First-principles data

Task: estimate the DFT-r2SCAN result for Ac2Ir2I (P63/mmc).
Answer: electron-phonon resistivity at 300 K along the direction of highest conductivity 125.41 μΩ-cm

Q: What does DFT-HSE06 give for rhombohedral N₂NaNb (R3̄m)?
A: The net magnetization is 0.00 μB/atom.

Task: estimate the DFT-r2SCAN result for trigonal Co₂O₆U (P3̄1m).
Answer: clamped-ion permittivity ε_∞ computed with the r2SCAN functional 10.10

Q: What does DFT-PBEsol give for hexagonal PPtTh (P6̄m2)?
A: The volume is 19.8 Å^3/atom.

Q: What does DFT-r2SCAN give for hexagonal rhenium diboride (P6₃/mmc)?
A: The E_f is -0.46 eV/atom.

Task: estimate the r²SCAN+rVV10 result for orthorhombic KTe₆Th₂ (Amm2).
Answer: net magnetization 0.00 μB/atom

Q: What does DFT-r2SCAN give for orthorhombic LiSi₈ (Amm2)?
A: The net magnetization is 0.00 μB/atom.

Q: What does r²SCAN, from the optical spectrum give for trigonal CaPbTl₂ (P3₁21)?
A: The plasma frequency of the Drude term is 5.34 eV.